DFT results

AuAsO4 (space group Cc) / r2SCAN+rVV10 / single-layer thickness (outermost atoms, center to center) 3.76 angstrom / interlayer distance in the bulk crystal 5.28 angstrom / minimum interlayer atom–atom distance 2.76 angstrom
ZnSc2O4 (space group Fd-3m), Mg on Sc's site / r2SCAN with HSE06 band edges (remark: further charges may be stable) / (0/1-) acceptor level above the valence band 0.76 eV / (0/1-) acceptor level below the conduction band 4.12 eV
kyanite (Al₂SiO₅), point defect F_O, Wyckoff position 2i (0.32, 0.12, 0.32), at the chemical potential limit that most favours the defect / r2SCAN with HSE06 band edges (remark: further charges may be stable) / energy of defect formation with the Fermi level at the gap centre 0.66 eV
ordered ZnSn₀.₅Ge₀.₅N₂ (space group Pmn2₁), (120)-oriented surface, outermost layer ZnN, subsurface Sn, N and ZnN, from the bulk band edges / hybrid DFT (HSE06) / E_vac − E_CBM 3.67 eV
SrThBr₆ (space group Pmma), point defect Ta_Th, Δμ at the growth limit of lowest defect ΔH_f / r2SCAN+rVV10 with HSE06 band edges / formation energy in the +2 charge state with the Fermi level at the valence band maximum 0.62 eV / formation energy in the +1 charge state with the Fermi level at the valence band maximum 0.35 eV / formation energy in the 0 charge state with the Fermi level at the valence band maximum 1.88 eV / formation energy in the -1 charge state with the Fermi level at the valence band maximum 4.42 eV
RbZn₄(BO₃)₃ (space group P2/c), (101)-oriented surface, outermost layer 2 O, subsurface Zn and B, from the bulk band edges / hybrid DFT (HSE06) / ionization energy 7.58 eV
NbGe2 (space group P6222), dilute B solute on Ge's site / DFT (r2SCAN) / ΔH_sol at saturation 2.35 eV / volume change ΔV -7.9 Å³ per solute atom
W2N (space group P63/mmc), (10-10) surface, ending in W2N over W2N / DFT (r2SCAN) / average surface stress (f_xx + f_yy)/2 (positive in tension) 3.5 N/m